Computed values

Formula	Space group	System	Method	Remark	Result	lab value
Mn$_2$VCl$_6$	P$\bar{3}$1m	-	PBE	-	density ρ 2.65 g cm⁻³; decomposition energy (negative if stable) -6 meV atom⁻¹; cohesive energy (E$_{coh}$) 3.58 eV atom⁻¹	-
ordered NaBr$_{0.25}$Cl$_{0.75}$	Pm$\bar{3}$m	-	PBEsol, harmonic	-	minimum PBEsol ω$_{opt}$ at Γ (< 0 if imaginary) 65 cm⁻¹; PBEsol maximum zone-center phonon frequency without the nonanalytic term 196 cm⁻¹; lowest phonon frequency at cell-doubling q-points (PBEsol, negative if imaginary) 48 cm⁻¹; PBEsol minimum phonon frequency ω$_{min}$ (negative if imaginary, otherwise set to 0) 0 cm⁻¹; maximum phonon frequency (PBEsol) 243 cm⁻¹; ⟨ω$_{ph}$⟩ from PBEsol 131 cm⁻¹	-
YSc$_2$Ge	I$\bar{4}$	-	r²SCAN	-	magnetic moment 0.69 Bohr magnetons per atom	-
ZnPdF$_4$	I4$_1$md	-	r²SCAN	-	theoretical smallest direct band-gap energy E$_g$,dir 1.96 eV	-
CaNi$_2$Rh	R$\bar{3}$m	-	PBE	-	theoretical bandgap energy 0.00 eV	-
KTlTe$_2$	I$\bar{4}$	-	r2SCAN+rVV10	-	density ρ 6.13 g cm⁻³; cohesive energy (E$_{coh}$) 2.72 eV atom⁻¹; density of states at the Fermi level 0.261 per eV per atom	-
(C$_4$H$_6$O$_4$)(Br$_2$)	P$\bar{1}$	-	r2SCAN+D4	-	density ρ 2.31 g cm⁻³	-
KVWCl$_6$	P1	-	HSE06	-	formation energy -1.48 eV atom⁻¹	-
Ba3YbTa2O9	P-3m1	no spin	r2SCANh	-	formation energy -3.35 eV atom⁻¹	-
silver tungsten fluoride AgWF8	P2_1/m	-	r2SCAN+U	-	V/N 16.2 Å³ per atom	-
NaMnF$_5$	P2$_1$	-	r2SCAN+U	the magnetic order is undecided	maximum local magnetic moment 2.43 Bohr magnetons; μ_0M_s 0.38 T; min(E$_{non}$-FM) − E$_{FM}$ 0.0 meV per magnetic atom	-
Li5ON	R-3m	-	r²SCAN	-	formation energy -1.08 eV atom⁻¹	-
CaLu2Ag2S5	Cm	-	HSE06	-	theoretical smallest direct band-gap energy E$_g$,dir 3.27 eV	-
MoCrCo$_2$B$_6$	Amm2	-	PBE	-	density ρ 6.80 g cm⁻³; decomposition energy (negative if stable) 48 meV atom⁻¹; cohesive energy (E$_{coh}$) 6.17 eV atom⁻¹; density of states at the Fermi level 0.34 per eV per atom	-
Ca5MgB2N6	Cmmm	-	derived from the RPA on formation and cohesion (on PBEsol's orbitals)	-	formation energy per nitrogen atom in the random phase approximation -2.52 eV	-
Hg5In2Te8	I-4m2	-	r2SCAN+rVV10	-	theoretical bandgap energy 0.43 eV	Hg5In2Te8 (F-43m): band gap = 0.7 eV (298 K)
TlGaO$_2$	P2$_1$2$_1$2$_1$	-	r²SCAN	-	formation energy -1.55 eV atom⁻¹	-
α-lead tin fluoride	P4/nmm	-	r2SCAN+rVV10	-	density ρ 7.12 g cm⁻³; decomposition energy (negative if stable) -12 meV atom⁻¹; cohesive energy (E$_{coh}$) 4.21 eV atom⁻¹	density = 6.57 g/cm³ (tetragonal, X-ray density)
MoReOs	Ama2	-	r²SCAN	-	reaction exothermicity with solid iron 0.00 eV atom⁻¹; weight gain in the first step of iron uptake 0.0 %	-
BaCeAc$_3$O$_7$	R3m	-	r²SCAN	-	formation energy -3.45 eV atom⁻¹	-
YHgTl	P$\bar{3}$m1	-	r²SCAN	-	magnetic moment 0.00 Bohr magnetons per atom	-
ScRh$_6$As$_4$	P$\bar{6}$m2	-	r²SCAN	-	V/N 15.2 Å³ per atom	-
Na$_2$MoO$_3$	C2/m	-	r²SCAN	-	density ρ 4.53 g cm⁻³; decomposition energy (negative if stable) 69 meV atom⁻¹; cohesive energy (E$_{coh}$) 4.66 eV atom⁻¹	-
Ba(OH)$_2$·H$_2$O	Pmc2$_1$	-	HSE06	-	theoretical smallest direct band-gap energy E$_g$,dir 6.16 eV	-